Computed values

- V-doped rutile TiO2 (4 V on Ti sites and 1 Ti vacancy per 12 formula units), lowest arrangement found, stress-free, space group P1: r2SCAN+rVV10 (remark: not checked against measurements; another form of the cell is lower in this method) mean titanium–ligand distance 1.940 Å, minimum Ti bond distance d_min 1.779 Å, effective coordination number of Ti 5.7, greatest distance of any Ti atom from its ideal site 0.22 Å, mean vanadium–ligand distance 1.771 Å, minimum V bond distance d_min 1.622 Å